Calculated properties

Compound; Space group; System; Method; Remark; Formation energy per atom [eV per atom]
Ir3Rh3Pt2Al8; Fmm2; Fmm2 order with 57% unlike pairs; PET-MAD-S 1.6 (machine-learned potential); doubtful: it relaxed to a cell whose proportions differ from the given one's by over 8%; -1.07